Task: estimate the RPBE on r2SCAN geometries result for solute Ru atoms in tetragonal niobium trialuminide [I4/mmm] (chemical-potential range limited by precipitation of the pure elements or by vacancies forming spontaneously, without other compounds as competing phases) (remark: the same calculation in r2SCAN missed its lab check; this route is in doubt).
Answer: equilibrium activation energy Q for diffusion via Al vacancies in the Nb-rich limit, measured from its lowest-energy site 2.64 eV and equilibrium activation energy for diffusion by the Al vacancy mechanism, relative to its most stable site (Al-rich limit) 5.38 eV